First-principles data

clean α-Al₂O₃(0001), ligand transfer O* + BF3 → O-BF2* + F*, which hands F to a top Al atom (originally bonded to 3 O), 1.37 nm^2 surface supercell by transition-state theory on HSE06-D3(BJ)//r2SCAN+rVV10 (remark: not checked against measurements) -> log10 of the rate constant of crossing the barrier in s⁻¹ (from the adsorbed state, 150 °C) 11.9, log10 of the rate constant of crossing the barrier in s⁻¹ (from the adsorbed state, 250 °C) 12.1
silanol-terminated SiO₂(101) in the α-cristobalite structure, αOH = 4.9 OH/nm² (single silanols only), reaction O-VO(OiPr)2* + H2O → O-VO(OH)(OiPr)* + iPrOH (co-reactant's ligand exchange; following O-H* + VO(OiPr)3 → O-VO(OiPr)2* + iPrOH; the grafted V is bonded to one O of the surface), periodic surface cell, 1.63 nm² by transition-state theory on HSE06-D3(BJ)//r2SCAN+rVV10 (remark: r2SCAN+rVV10 missed its lab check on barriers; the products lie above the transition state; the reference surface relaxed to a lower form) -> log10 of the rate constant of crossing the barrier in s⁻¹ (from the adsorbed state, 300 °C) 5.0, log10 of the rate constant of crossing the barrier in s⁻¹ (from the adsorbed state, 400 °C) 5.9
β-phase Si₃N₄(0001) at coverages of 6.0 NH₂ nm⁻² and 6.0 NH nm⁻², reaction N-SiHCl2* + NH2 → N-SiCl2* + NH3 (hydrogen abstraction by a radical; following N-H* + SiHCl3 → N-SiHCl2* + HCl; the grafted Si is bonded to one NH of the surface), slab area 1.50 nm² per cell by transition-state theory on r2SCAN+rVV10 (remark: not checked against measurements) -> log10 of the rate constant of crossing the barrier in s⁻¹ (from the adsorbed state, 300 °C) 11.0, log10 of the rate constant of crossing the barrier in s⁻¹ (from the adsorbed state, 400 °C) 11.1
clean InSb(110) surface, reaction PH2C(CH3)3(g) → PHC(CH3)3* + H* (dissociative adsorption; PHC(CH3)3 goes to the In atom and H to the Sb atom) at two bonded surface atoms (bare In and bare Sb), periodic surface cell, 1.80 nm² by transition-state theory on RPBE//r2SCAN+rVV10 (remark: r2SCAN+rVV10 missed its lab check on barriers) -> log10 of the rate constant of crossing the barrier in s⁻¹ (from the adsorbed state, 300 °C) 0.3
hydroxylated hexagonal La2O3(0001), with 10.0 OH per nm², reaction O-H* + O-La(iPrCp)2* → (O)2La(iPrCp)* + iPrCpH (later ligand exchange; following O-H* + La(iPrCp)3 → O-La(iPrCp)2* + iPrCpH; the grafted La is bonded to one O and two OH of the surface), 1.20 nm² cell by transition-state theory on ωB97M-V//r2SCAN+rVV10 (remark: r2SCAN+rVV10 missed its lab check on barriers; the products lie above the transition state) -> log10 of the rate constant of crossing the barrier in s⁻¹ (100 °C) -1.0, log10 of the rate constant of crossing the barrier in s⁻¹ (200 °C) 1.9, log10 of the rate constant of crossing the barrier in s⁻¹ (300 °C) 3.7, log10 of the rate constant of crossing the barrier in s⁻¹ (400 °C) 5.1
Ge(100)-(2×1), SH + H on every dimer, non-alternating (all SH on the same side of the dimer row), reaction S-H* + TiCl4 → S-TiCl3* + HCl (first ligand exchange), periodic surface cell, 1.28 nm² by transition-state theory on HSE06-D3(BJ)//r2SCAN+rVV10 (remark: r2SCAN+rVV10 missed its lab check on barriers) -> log10 of the rate constant of crossing the barrier in s⁻¹ (from the adsorbed state, 300 °C) 6.4, log10 of the rate constant of crossing the barrier in s⁻¹ (from the adsorbed state, 400 °C) 7.3